Simulation summary

zinc-blende gallium(III) phosphide [F-43m], tungsten at the gallium position, charge +1, spin 1, about Td symmetry, nucleus: P with 4 Ga at 2.35 to 2.37 Å, 5.94 Å from the atom with the most spin, mean of 12 alike by PBEsol on HSE06 geometries (remark: the isotropic part lacks core polarization; in a test radical the isotropic part was over 25% off the all-electron value) -> ³¹P isotropic hyperfine interaction a_iso 5.09 MHz, ³¹P anisotropic hyperfine coupling constant b (A∥ = a + 2b) 1.05 MHz